Within HSE06-D3(BJ)//r2SCAN+rVV10, the reaction O-Zr(NEtMe)3* + H2O + H2O → O-Zr(NEtMe)2(OH)* + HNEtMe + H2O (co-reactant's ligand exchange; following O-H* + Zr(NEtMe)4 → O-Zr(NEtMe)3* + HNEtMe; the grafted Zr is bonded to one O and one OH of the surface) on (101) surface of α-cristobalite SiO2 with 4.9 Q³ silanols per nm² (calculated in a cell of 1.63 square nanometers) (remark: other bonds change too) is found to have a calculated band gap of the thin slab at the transition state (surface states included) of 4.58 eV.